First-principles data

BaMo2O6 (P-31m) by vdW-DF-C09 => magnetic moment per atom 0.19 μ_B/atom
UIrSn (P-62m), (10-10) surface, 12.6 Å film by r²SCAN => magnetic moment per atom 0.55 μ_B/atom
CeCu2In (Fm-3m) by GGA-PBEsol => magnetic moment per atom 0.07 μ_B/atom
Cr2AlInSe6 (Cm) by r2SCAN+rVV10 => magnetic moment per atom 0.60 μ_B/atom
CrB-type MnB (001) surface, 8.8 Å slab by PBEsol+SOC => magnetic moment per atom 1.01 μ_B/atom
CoNi3 (P-6m2), (11-20) surface, 6.1 Å film by HSEsol (remark: doubtful: the cells may be in different spin or electronic states, so their differences needn't come from the stated change) => magnetic moment per atom 1.14 μ_B/atom
GdNiGa (P-62m) by GGA-PBEsol => magnetic moment per atom 2.37 μ_B/atom
CoPt2Pd2 (110) surface (I4/mmm), 5.7 Å slab by HSE => magnetic moment per atom 0.77 μ_B/atom